Simulation summary

formula; symmetry; case; method; remark; result
YZnGe; P63/mmc, No. 194; -; r2SCAN+SOC; The undoped crystal's own electrons and holes change the coefficient by 10 μV/K or more up to 10²¹ per cm³ at 300 K, up to 10²¹ at 600 K and up to 10²¹ at 900 K, and the second set's often at heavier doping and lower temperature too. Those values, of which some even have their sign reversed, hang on the overlap, and on giving electrons and holes the same relaxation time. r2SCAN can close a real gap. HSE06 gives these bands no gap; S (undoped, 300 K) -8 uV/K
NbIrGa; P-6m2, No. 187; -; r²SCAN; -; "magnitude of the Ir quadrupole coupling constant 233 MHz; highest zero-field quadrupole resonance frequency of the Ir nuclei 117 MHz"
SrPdPt2Si2; P-3m1, No. 164; -; r²SCAN; -; visible light transmittance of a 10 nm film 34 %
TiV5Sn2; P-4m2, No. 115; -; r2SCAN+SOC; -; "orbital magnetic moment of titanium with spins along [−0.18 −0.18 1] -0.012 Bohr magnetons; orbital magnetic moment of titanium with spins along [1 1 0.35] -0.008 Bohr magnetons"
R-3m GeSb2Te4(0001) on I41/amd TiO2(101); -; -; r2SCAN+rVV10 with HSE06 band edges; this method missed its lab check; E_c(GeSb2Te4) - E_c(TiO2) -0.03 eV
Sc2AuAl3; R-3m, No. 166; -; r²SCAN; -; "principal EFG component V_zz at the Au site 7.16 ×10²¹ V/m²; asymmetry parameter η of the Au EFG tensor 0.00"
Ca8Zn2In; Imm2, No. 44; -; r²SCAN; -; "magnitude of the In quadrupole coupling constant 133 MHz; highest zero-field quadrupole resonance frequency of the In nuclei 22.1 MHz"
C10H8AuCl2N3O3; C2/c, No. 15; -; r2SCAN+rVV10; -; "principal EFG component V_zz at the Au site -5.59 ×10²¹ V/m²; asymmetry parameter η of the Au EFG tensor 0.93; magnitude of the Au quadrupole coupling constant 73.9 MHz; highest zero-field quadrupole resonance frequency of the Au nuclei 42.0 MHz"
zircon-type ScPO4; I41/amd, No. 141; S substitutional on O; r2SCAN with HSE06 band edges; -; charge-state transition level (4+/2+) referenced to the VBM 0.55 eV
CaIrPN; P4/nmm; 193Ir Mössbauer spectrum; r²SCAN; -; "quadrupole splitting (QS) at the Ir site 0.68 mm/s; principal EFG component V_zz at the Ir site 4.43 ×10²¹ V/m²; asymmetry parameter η of the Ir EFG tensor 0.00"
Sr2DyNbO6; P21/c, No. 14; vacant Nb site, under the most favorable growth conditions for the defect; r2SCAN with HSE06 band edges; -; "charge-state +2 formation energy (E_F at the VB maximum) 3.94 eV; charge-state +1 formation energy (E_F at the VB maximum) 5.60 eV; charge-state 0 formation energy (E_F at the VB maximum) 7.31 eV; charge-state -1 formation energy (E_F at the VB maximum) 9.28 eV"
CuInW2O8; C2/c, No. 15; Nb substitutional on W, under the most favorable growth conditions for the defect; r2SCAN with HSE06 band edges; -; "charge-state 0 formation energy (E_F at the VB maximum) 0.71 eV; charge-state -1 formation energy (E_F at the VB maximum) 0.80 eV"
Ba3SrSn2; Ibam, No. 72; electron carriers; r2SCAN+SOC; The undoped crystal's own electrons and holes change the coefficient by 10 μV/K or more up to 10¹⁸ per cm³ at 300 K, up to 10¹⁹ at 600 K and up to 10²⁰ at 900 K, and the second set's often at heavier doping and lower temperature too. Those values, of which some even have their sign reversed, hang on the gap, and on giving electrons and holes the same relaxation time. r2SCAN usually makes a gap too narrow; "thermopower S with 1e+18 carriers/cm³ at 900 K 5 uV/K; thermopower S with 1e+19 carriers/cm³ at 900 K -39 uV/K; thermopower S with 1e+21 carriers/cm³ at 900 K -137 uV/K"
K2CuVS4; Fddd, No. 70; -; r2SCAN+SOC; The undoped crystal's own electrons and holes change the coefficient by 10 μV/K or more up to 10¹⁸ per cm³ at 900 K, and the second set's often at heavier doping and lower temperature too. Those values hang on the gap, and on giving electrons and holes the same relaxation time. r2SCAN usually makes a gap too narrow. HSE06 gives these bands a gap of 2.29 eV; intrinsic carrier density at 600 K 6.6e+14 cm^-3
Cu2MgSnTe4; I-4, No. 82; Cu antisite on the Mg site; HSE06; -; "charge-state transition level (0/-) referenced to the VBM 0.05 eV; charge-state transition level (0/-) under the CBM 0.66 eV"
Sr8Au2P; P-1; -; r²SCAN; -; ρλ product along the least favorable axis 125 ×10⁻¹⁶ Ω m²